DFT results

RPBE ΔSCF on r²SCAN+rVV10 geometries predicts that a surface Ta atom (bonded to 5 N, and to Cl of the adsorbate; 0.5 Å below the adsorbate-free surface's top heavy atom; one of 2 alike) beside reacted SOCl2 (split into OS (on Ta) and 2 × Cl (on Ta)) on distorted cubic TaN(100) without adsorbates (coverage 0.65 × 10¹⁴ cm⁻²) (remark: its lab check passed, but had no case like this; the thin slab distorts; the surface is metastable, as it has a lower form; the slab is probably too thin, so it may be 0.4 eV off; its calibration, in a metal, may not carry over; other products may be lower) has a binding energy of the Ta 4f7/2 photoemission line (zero at the Fermi level, calibrated using one measured line) of 23.95 eV.
HSE06 on r²SCAN geometries gives a Ga atom (bonded to 4 O; 3.23 Å from the defect) at interstitial H (charge -1; as H on metal; nearest metals In at 1.8 Å, In at 3.0 Å, Ga at 3.1 Å, Ga at 3.2 Å and Ga at 3.2 Å) in a-InGaZnO (In:Ga:Zn = 1:4:1) (remark: such values missed their lab check; a learned potential made the glass; usually not the lowest form at this charge; includes a lasting rearrangement of the glass) a ⁷¹Ga quadrupolar coupling constant C_Q of 24.3 MHz.
DFT-r2SCAN predicts that an O atom (neighbours Zn at 2.04 Å (which has 4 O), In at 2.07 Å (5 O), In at 2.11 Å (5 O), Zn at 2.15 Å (4 O); 3.03 Å from the defect) at interstitial H (charge -1; as H on metal; nearest metals Zn at 1.6 Å, Zn at 2.4 Å, In at 2.7 Å, In at 3.3 Å and In at 3.4 Å) in a-InZnO (In:Zn = 2:1) (remark: such values missed their lab check; a learned potential made the glass; usually not the lowest form at this charge) has a ¹⁷O quadrupolar coupling constant C_Q of 3.02 MHz and an asymmetry parameter η of the electric field gradient tensor of 0.73.
rev-vdW-DF2 gives an ordered monolayer of the alcohol C18H38O (R-OH → RO* + H*, R = octadecyl, H* on a surface anion) on adsorbate-free GaN(10-10) (3.04 molecules/nm², 1 per cell) (remark: this kind of calculation missed its lab check) a SAM thickness (uncoated surface's top atom to molecules' top atom, H atoms excluded) of 13.5 Å.
PBE0-D3(BJ) on r²SCAN+rVV10 geometries predicts that the reaction C-C + HBr → C-Br + H-C of one molecule with one C-C bond in hydrogenated amorphous carbon (a-C:H) with 36% H (modelled as C96H54) (at one 1.58 Å bond picked for a low transition state, with the attacked C bonded to 4 C, and the leaving C to 1 H and 2 C at angles of 110° and 125° to the bond) (remark: not checked against measurements; the glass is a bond-switching model; the molecule is no longer intact at the start) has a pre-reactive complex energy relative to the separated reactants (free molecule and empty glass) of -1.37 eV.
r²SCAN+rVV10//rev-vdW-DF2 predicts that IrF6 on Si-precovered Ir(211) (3.7 Si/nm²) (1.09 nm² of surface per periodic cell) (remark: the same calculation in rev-vdW-DF2 missed its lab check on clean surfaces; it may split as it lands) has an Ead (negative = bound) of -4.77 eV.
DFT-r2SCAN gives an added hydrogen atom in amorphous Ru37Ta37N26 (in one cell, at the highest saddle of the easiest endless path, with nearby atoms Ru 1.67, Ta 1.78, Ta 1.81 Å away) (remark: a learned potential made the glass) a Bader charge QB of hydrogen of -0.50 e, an estimated hydrogen partial volume v_H of 4.5 Å3 and a Δr_max over all host atoms (found for Ru) of 0.22 Å.
DD-RSH-CAM gives Sn incorporated on the Al sublattice in magnesium aluminate spinel [Fd-3m, No. 227] a dNN(Sn–O) at q = +1 of 2.02 Å, a displacement of Sn from the lattice site in charge state +1 of 0.00 Å, a dNN(Sn–O) at q = -1 of 2.17 Å, a displacement of Sn from the lattice site in charge state -1 of 0.24 Å, a dNN(Sn–O) at q = -3 of 2.31 Å and a displacement of Sn from the lattice site in charge state -3 of 0.03 Å.